Simulation summary

Formula	Symmetry	Theory	Result
PbRbP	P3m1	r²SCAN+rVV10	in-plane electron effective mass m*_ab 0.17 m_e; electron effective mass along the c axis 0.30 m_e
CdCuTl₂Br₆	I4/m	r²SCAN+rVV10 shifted to the HSE06 gap	computed optical absorption onset relative to E_g 0.05 eV; lowest photon energy with direct absorption coefficient α_dir ≥ 10 μm⁻¹ 1.85 eV; 589 nm absorption coefficient due to k-conserving transitions 11 per μm; ideal PCE at 0.5 μm absorber thickness (direct transitions only) 26.4 %